CoSi2 [Fm-3m], hafnium dopant on a cobalt site (Hf_{Co}) by r2SCAN -> Bader charge on Hf 1.23 e, Hf magnetic moment 0 μ_B, relaxation volume 15.6 Å3, closest Hf-Si contact 2.46 Å, closest Hf-Co contact 3.09 Å
Fe_3 cluster on α-cristobalite SiO2(101) (2.4 OSiMe3/nm², 2.4 OH/nm²) by r2SCAN+rVV10 (remark: this method missed its lab check; reactions weren't searched for, so a lower one may exist) -> energy of the surface-bond-breaking configuration relative to the lowest-energy intact configuration -2.41 eV
pristine (-111) facet of m-ZrO2, surface O atom (bonded to H and 2 Zr; donating an H bond to S; 0.1 Å above the adsorbate-free surface's top heavy atom) beside reacted MeSH (split into CH3S (on Zr) and H (on O)), areal coverage of 0.75 per square nanometer by HSE06 ΔSCF on r2SCAN+rVV10 geometries (remark: its lab check passed, but had no case like this; other products may be lower) -> binding energy E_b of the oxygen 1s level with respect to the vacuum level of the surface without adsorbates (calibrated to one measured line) 536.51 eV, O 1s BE shift from the substrate signal 1.33 eV
wurtzite AlN [P63mc], complex formed by an oxygen dopant on a nitrogen site and a missing aluminum atom (O_{N}–v_{Al}), charge -1, C1 but nearly Cs symmetry, atom: the defect's O, with 3 Al as neighbours by r2SCAN -> Einstein wavenumber ν̃_E in the stiffest direction with the remaining atoms held fixed 622 cm^-1, Einstein wavenumber along the intermediate principal axis (all other atoms fixed) 593 cm^-1, Einstein wavenumber along the softest principal axis (all other atoms fixed) 374 cm^-1
single H atom on suspended graphene containing a 21.8° pentagon-heptagon tilt grain boundary by HSE06-D3(BJ) on r2SCAN+rVV10 geometries (remark: r2SCAN+rVV10 missed the one such barrier measured; bonds of the sheet break open; partly strain, at r2SCAN+rVV10's lattice constant) -> energy at the translocation transition state referenced to the gas-phase atom 1.60 eV, relative energy at the transition state for passing through the sheet (reference ½ H2) 3.86 eV, TS energy for passing through the layer relative to the pristine-layer adatom 2.37 eV
amorphous indium gallium zinc oxide with an atomic ratio of In:Ga:Zn = 3:1:2, Ga atom (bonded to 4 O; 3.07 Å from the defect) at an O vacancy holding two H (charge 0; as two H on metals; the missing O was bonded to 2 In, 1 Ga and 1 Zn; nearest metals In at 2.0 Å, In at 2.2 Å, Ga at 2.3 Å, Zn at 2.8 Å and Ga at 3.3 Å) by HSE06 on r2SCAN geometries (remark: such values missed their lab check; a learned potential made the glass; includes a lasting rearrangement of the glass) -> ⁷¹Ga quadrupole coupling C_Q (eQV_zz/h) 23.3 MHz
gas-phase reaction between CoCl2 and SiCl3 yielding CoCl and SiCl4 by abstraction by transition-state theory with Eckart tunneling on ωB97M-V//ωB97X-D3(BJ) (remark: not checked against measurements; in ωB97M-V at 300 °C it's limited by collisions, so only an upper bound; overstated, as the saddle lies below the reactants) -> common logarithm of the limiting high-pressure reaction probability per collision at 100 °C 0.0, common logarithm of the limiting high-pressure reaction probability per collision at 200 °C 0.0, common logarithm of the limiting high-pressure reaction probability per collision at 300 °C 0.0, common logarithm of the limiting high-pressure reaction probability per collision at 400 °C 0.0
chlorine incorporated in place of oxygen in an amorphous oxide of In, Ga and Zn in the atomic ratio 1:2:1, site-averaged value by HSE06 + transition-state theory with r2SCAN prefactors (remark: a learned potential made the glass; not checked against measurements; a lower hop is often missed; one hop doesn't show how mobile it is) -> log10 of the Cl hopping rate in s⁻¹ over the lowest barrier, charge state +1, at 100 °C -16.4, log10 of the Cl hopping rate in s⁻¹ over the lowest barrier, charge state +1, at 250 °C -8.1, log10 of the Cl hopping rate in s⁻¹ over the lowest barrier, charge state +1, at 400 °C -3.5
ordered Hf0.5Zr0.5O2 [Pc], complex formed by a fluorine dopant on an oxygen site and a tungsten dopant on a hafnium site (F_{O}–W_{Hf}), polar orthorhombic phase, Hf and Zr in alternate (001) planes, charge 0, spin 3/2, on the O site with 2 Hf and 1 Zr at a mean 2.11 Å, about C1 symmetry, nucleus: Zr with 7 O at 2.04 to 2.29 Å, 3.42 Å from the atom with the most spin by PBEsol on HSE06 geometries -> local spin population from Voronoi analysis 0.020 electrons
GaN(10-10), with one F on each top Ga and one H on each top N, Si atom (in C3H9Si; bonded to 3 C, and to F of the surface) of reacted SiMe3Cl (split into C3H9FSi (with F from the slab, with no bond to the surface) and Cl (on Ga)), coverage 1.01 per nm² by PBEsol ΔSCF on r2SCAN+rVV10 geometries (remark: its lab check passed, but had no case like this; other products may be lower) -> binding energy E_b of the silicon 2p3/2 level with respect to the vacuum level of the surface without adsorbates (calibrated to one measured line) 106.90 eV
AuAl2 [Fm-3m], Ag migration by the vacancy mechanism, on Al's site, paired with a vacancy of Al by r2SCAN -> QTAIM charge of Ag in the ground-state configuration -0.13 e, m_Ag, lowest-energy state 0 μ_B, ground-state relaxation volume 0.6 Å3, nearest silver-gold separation in the lowest-energy state 2.74 Å, nearest silver-aluminum separation in the lowest-energy state 2.97 Å
gaseous Li(OH), name: hydroxolithium by binary-encounter-Bethe (BEB) theory on G0W0 levels//ωB97X-D3(BJ) (remark: this method missed its lab check) -> peak total electron-impact ionisation cross-section 4.58 Å²
the second transition state in the aqueous cleavage of the Si-O bond of Si(OH)3-OH by H3PO4, 6 further explicit waters, etchant at 1 mol/L, associative path; at this point: H transfer by ωB97M-V/SMD//B3LYP-D4 -> bond order (Wiberg) of the Si–O linkage to the departing fragment 0.48, IAO charge on the central Si atom 1.88 e, leaving-oxygen IAO charge -0.79 e
amorphous indium gallium zinc oxide with an atomic ratio of In:Ga:Zn = 10:1:1, O atom (bonded to 3 In and 1 Zn; 2.80 Å from the defect) at an O vacancy holding one H (charge -1; as H on metal; the missing O was bonded to 4 In; nearest metals In at 2.0 Å, In at 2.5 Å, In at 2.5 Å, Ga at 2.7 Å and In at 3.2 Å) by r2SCAN (remark: such values missed their lab check; a learned potential made the glass; it may ionize in a larger cell; metals trap two of the electrons, and in HSE06 such forms are almost never as stable as charge +1; includes a lasting rearrangement of the glass) -> ¹⁷O QCC (C_Q) -2.87 MHz, EFG asymmetry parameter η 0.79
distorted form of the adsorbate-free c-TaN(100) surface, surface Ta atom (bonded to 5 N, and to In of the adsorbate; 0.7 Å below the adsorbate-free surface's top heavy atom) beside reacted InCl3 (split into Cl2In (on Ta) and Cl (on Ta)), areal coverage of 0.65 per square nanometer by r2SCAN ΔSCF on r2SCAN+rVV10 geometries (remark: its lab check passed, but had no case like this; the thin slab distorts; the surface is metastable, as it has a lower form; the slab is probably too thin, so it may be 0.4 eV off; other products may be lower) -> Ta 4f7/2 BE shift from the substrate signal -0.17 eV, ΔBE_initial(Ta 4f7/2) vs. substrate peak -0.25 eV, final-state contribution to the Ta 4f7/2 core-level shift relative to the substrate peak 0.08 eV
non-crystalline Ga-Zn oxide of metal composition Ga:Zn = 1:1, O atom (bonded to 1 Ga and 2 Zn at 1.81 to 1.93 Å), pristine structure from quench run 3 by LAK on r2SCAN geometries (remark: such values missed their lab check; a learned potential made the glass; the sign means little, as η is near 1) -> ¹⁷O QCC (C_Q) -4.46 MHz
short-circuited TiN(111)/Pca2_1-Hf0.5Zr0.5O2(001)/TiN(111) heterostructure with each electrode terminated by its Ti plane, 8 cation planes thick, ordered alloy, rock-salt TiN strained to fit the film, abrupt single-domain model, polarization counted from cubic fluorite, with Hf in place of all the outermost cations at its top interface, polarized away from the top interface by r2SCAN+rVV10 (remark: not checked against measurements; the film became distorted at an interface) -> P_⊥ (E = 0, mid-film structure, vs. cubic fluorite) 50.9 μC/cm², D (mid-film) 49.7 μC/cm², mid-film strain along the film normal, referenced to bulk with identical in-plane lattice constants 0.2 %, mean cation–anion relative polar displacement along the plane normal in the bulk 0.29 Å
RhSi [Pnma], molybdenum dopant on a silicon site (Mo_{Si}) by RPBE on r2SCAN geometries (remark: not checked against measurements) -> solution energy of Mo relative to bulk Mo and bulk Si 3.36 eV
amorphous indium gallium zinc oxide with an atomic ratio of In:Ga:Zn = 2:3:1, O atom (bonded to 2 In, 1 Ga and 1 Zn; 3.79 Å from the defect) at interstitial H (charge -1; as H on metal; nearest metals Ga at 1.9 Å, In at 1.9 Å, Ga at 3.0 Å, Ga at 3.2 Å and Ga at 3.3 Å) by HSE06 on r2SCAN geometries (remark: such values missed their lab check; a learned potential made the glass; usually not the lowest form at this charge) -> ¹⁷O QCC (C_Q) 1.77 MHz
amorphous In-Zn oxide (In:Zn = 1:3), O atom (bonded to 4 Zn; 3.70 Å from the defect) at an O vacancy holding one H (charge -1; as H on metal; the missing O was bonded to 2 In and 2 Zn; nearest metals Zn at 2.1 Å, In at 2.2 Å, In at 2.3 Å, Zn at 2.8 Å and Zn at 3.0 Å) by r2SCAN (remark: such values missed their lab check; a learned potential made the glass; it may ionize in a larger cell; metals trap two of the electrons, and in HSE06 such forms are almost never as stable as charge +1) -> ¹⁷O QCC (C_Q) -1.35 MHz, EFG asymmetry parameter η 0.72
amorphous indium gallium zinc oxide with an atomic ratio of In:Ga:Zn = 1:1:2, O atom (bonded to 4 Zn; 3.57 Å from the defect) at an O vacancy with one H 3.1 Å away (charge -1; as H on metal; the missing O was bonded to 1 In, 1 Ga and 2 Zn; the metals nearest to the vacant site are In at 1.7 Å, In at 2.1 Å, Zn at 2.2 Å, Ga at 2.7 Å and Zn at 3.2 Å) by HSE06 on r2SCAN geometries (remark: such values missed their lab check; a learned potential made the glass; metals trap two of the electrons, and in HSE06 such forms are almost never as stable as charge +1; includes a lasting rearrangement of the glass) -> ¹⁷O QCC (C_Q) 5.56 MHz
amorphous In-Ga-Zn oxide (In:Ga:Zn = 5:1:3), In atom (bonded to 5 O; to 6 O without the defect; 2.47 Å from the defect) at an O vacancy (charge +2; the missing O was bonded to 3 In and 1 Zn; nearest metals Zn at 2.1 Å, In at 2.5 Å, In at 2.6 Å, In at 2.8 Å and Zn at 3.1 Å) by HSE06 on r2SCAN geometries (remark: such values missed their lab check, which had only other elements; a learned potential made the glass; includes a lasting rearrangement of the glass) -> ¹¹⁵In NMR quadrupolar coupling parameter C_Q -233 MHz
SiH2Cl2 adsorbed on bare Ge(111), with adatoms and rest atoms (2×2), coverage 0.60 per nm², intact by rev-vdW-DF2//r2SCAN+rVV10 (remark: the same calculation in r2SCAN+rVV10 missed its lab check; at best metastable, as a reacted form is lower in r2SCAN+rVV10) -> adsorption energy E_ads (negative = exothermic) -0.37 eV
4H-SiC, complex formed by a phosphorus dopant on a silicon site and a missing carbon atom (P_{Si}–v_{C}), C(k) and Si(k) sites, spin moment 1 μB in the +2 charge state and 0 μB in the +1 charge state, with the +1 state in a metastable geometry by r2SCAN (remark: such energies were too low in their lab check) -> E_em for electron capture at q = +2 (vertical, if radiative) 1.53 eV, Franck-Condon photoionization energy for electron release from charge +1 2.38 eV, classical (Franck-Condon) emission energy for radiative hole capture at charge +1 0.22 eV, vertical photoionization energy for hole emission from charge state +2 1.08 eV
atomic H adsorbed on Al-terminated γ-TiAl(110) precovered with 19.0 Ti per nm², 1.37 nm² surface supercell by rev-vdW-DF2 (remark: the surface itself rearranges; the layer rearranges into a lower form than its reference) -> nearest-neighbour H_ads–Ti_surf distance 1.97 Å
clean In2O3(111), bixbyite (D5_3) structure, ligand transfer O* + MoF6 → O-MoF5* + F*, which hands F to a top In atom (originally bonded to 5 O), surface unit cell of 1.78 nm² by HSE06-D3(BJ)//r2SCAN+rVV10 (remark: not checked against measurements; a halogen has also taken the site of a surface O) -> reaction energy relative to the separated reactants, at the most favorable site found -3.64 eV
C [Fd-3m], substitutional platinum (Pt_{C}), charge +1, spin 1/2, about C3v symmetry, nucleus: Pt with 7 C at 1.86 to 2.52 Å, part of the defect, 1.86 Å from the atom with the most spin by DD-PBE0 on HSE06 geometries (remark: transition-metal guests' couplings missed their lab check; much of the isotropic part may be the PAW potential's error; the orbital term is left out, and may be large) -> isotropic hfcc for ¹⁹⁵Pt -98.0 MHz
gaseous Ni(CO)(PH3), name: carbonyl(phosphine)nickel by binary-encounter-Bethe (BEB) theory on G0W0 levels//ωB97X-D3(BJ) (remark: not checked against measurements) -> peak total electron-impact ionisation cross-section 13.5 Å², position of the maximum in the electron ionisation cross-section 86 eV
the gas-phase protolysis V(N(CH3)2)4 + N2H4 → V(N(CH3)2)3(NH2NH) + HN(CH3)2 by transition-state theory with Eckart tunneling on PW6B95-D3(BJ)//ωB97X-D3(BJ) (remark: the same calculation in ωB97M-V missed its lab check on rates; part of the path wasn't followed, so the barrier may be higher) -> log10(k_∞/cm³ molecule⁻¹ s⁻¹) at 100 °C -23.8, log10(k_∞/cm³ molecule⁻¹ s⁻¹) at 200 °C -21.9, log10(k_∞/cm³ molecule⁻¹ s⁻¹) at 300 °C -20.6, log10(k_∞/cm³ molecule⁻¹ s⁻¹) at 400 °C -19.6
VSi2 [P6222], random distribution of silicon vacancies, defect site fraction 5.8/100 overall, 9% on Si sites, spin-polarized with FM initial guess by PBEsol -> RMS atomic displacement from lattice sites 0.08 Å, largest principal strain against the perfect crystal at equal volume, in any cell, uncertain by up to 2 points 0.4 %
reaction IrCp(CO)2* → Ir(cyclo[CCHCHCHCH])(CO)2* + H* on Ir(211) precovered with 7.7 O per nm², 1.82 nm² surface supercell by rev-vdW-DF2 (remark: this method missed its lab check on clean surfaces' barriers; an adsorbed state may be short-lived; further bonds break past the saddle) -> energy barrier for the surface reaction from the adsorbed initial state 0.65 eV
aqueous cleavage of the Si-O bond of Si(OH)3-OB(OH)3⁻ (a cluster model of borosilicate glass) by F⁻ with NH4⁺, microsolvated by 3 additional H2O, c(preassociated etchant) = 1 mol/L, associative path by ωB97M-V/SMD//B3LYP-D4 (remark: this method missed its lab check) -> electronic energy of the reactant complex relative to the isolated reactants -78.2 kJ mol⁻¹, ΔE_elec of TS1 (Si-F formation) vs. separated reactants -37.9 kJ mol⁻¹, E_el(INT1, adduct) − E_el(separated reactants) -41.9 kJ mol⁻¹, TS2 electronic energy (H transfer, vs. free reactants) -33.5 kJ mol⁻¹, electronic energy ΔE of intermediate 2 (adduct) referenced to the free reactants -37.8 kJ mol⁻¹, third-step (Si–O bond scission) transition-state electronic energy relative to the reactants at infinite separation -28.2 kJ mol⁻¹